When Ruᵢ in Si (charge 0, spin 1, about Td symmetry, nucleus: Si with 4 Si at 2.35 to 2.36 Å, 5.93 Å from the atom with the most spin, mean of 12 alike) is calculated with DD-PBE0 on HSE06 geometries, the net spin on the atom (in its Voronoi cell) is 0.006 electrons.